| Compound | Space group | System | Theory | Theoretical band gap Eg [eV] |
|---|---|---|---|---|
| C7H4Cl2O | P21 | +3% biaxial strain in the (001) plane, other dimensions held | HSE06+D3 | 3.89 |
| YCoNiAs2 | P4/nmm | - | SOGGA | 0.00 |
| BrH2I3Y2 | P3m1, No. 156 | ordered P3m1 structure with 20% unlike-atom pairs | rev-vdW-DF2 | 2.87 |
| O6PbSnTi2 | Fm-3m, No. 225 | at 4 GPa | PBEsol | 1.18 |
| Pb2ZnWO6 (lead zinc tungstate) | I4/m, No. 87 | - | DD-RSH-CAM | 3.75 |
| Mo2S8TaTi | P-6m2, No. 187 | - | HSE06 | 0.00 |
| SrAuO2 | R-3m | - | HSE06 | 0.00 |
| K2TiBr6 | I4/m | - | PBEsol | 1.52 |